DFT results

(0001)-oriented YAl3C3 surface (No. 194), top layer half a layer of Y, then C
functional: r2SCAN meta-GGA
mean in-plane tensile surface stress: 0.5 N/m